Simulation summary

formula & symmetry & case & theory & remark & elastic strain energy [meV/atom] & mean in-plane stress σ∥ (positive = tensile) [GPa] \\
\hline
α-TeO2 & P41212 & -2% biaxial strain in the (110) plane & SevenNet-l3i5 (machine-learned potential) & - & 4.327 & -2.391 \\
Ta2Nb2AsN3 & Pmm2 & +1.6% biaxial strain in the (001) plane, other dimensions held & MACE-MPA-0 (machine-learned potential) & doubtful: it relaxed to a cell whose proportions differ from the given one's by over 8% & 10.79 & 8.070 \\
hexagonal-diamond Ge & P63/mmc & -1.2% biaxial strain in the (11-20) plane & SevenNet-l3i5 (machine-learned potential) & - & 2.146 & -1.211 \\
Sr4ZrPb3O12 & P-1, no. 2 & ε_biax = -0.8% in the (010) plane & DFT-r2SCAN & - & 1.351 & -1.889 \\